DFT results

MoN2F4 (P-1), -1.6% uniaxial strain along [100] by DFT (LDA) -> magnetization M 0.29 μB/atom
MgTiCu2 (P4/mmm) by WC -> magnetization M 0.10 μB/atom